Calculations on BaZn2O3 (Cmc21) with derived from HSE06, and from the study of self-trapping (r2SCAN, with the carrier's self-interaction removed), with any spin-orbit correction yield a calculated band gap (including any spin-orbit correction) minus the self-trapped hole level depth of 2.81 eV.

Calculations on beta-rubidium oxalate with derived from HSE06, and from the study of self-trapping (r2SCAN+rVV10, with the carrier's self-interaction removed), with any spin-orbit correction yield a calculated band gap (including any spin-orbit correction) minus the self-trapped hole level depth of 1.50 eV.

With derived from HSE06, and from the study of self-trapping (r2SCAN, with the carrier's self-interaction removed), with any spin-orbit correction, we obtain for CaAlO(BO₃) (Ccc2, #37) a calculated band gap (including any spin-orbit correction) minus the self-trapped hole level depth of 3.93 eV.

With derived from HSE06, and from the study of self-trapping (r2SCAN, with the carrier's self-interaction removed), with any spin-orbit correction, we obtain for calcium orthotellurate (R3̄, #148) a calculated band gap (including any spin-orbit correction) minus the self-trapped hole level depth of 2.90 eV.